Within GGA-PBEsol, MgZn3Se4 (space group R3m) is found to have a volume of 23.2 Å³/atom.
Within GGA-PBEsol, Sn4AsBr5 (space group C2/m) is found to have a volume of 33.0 Å³/atom.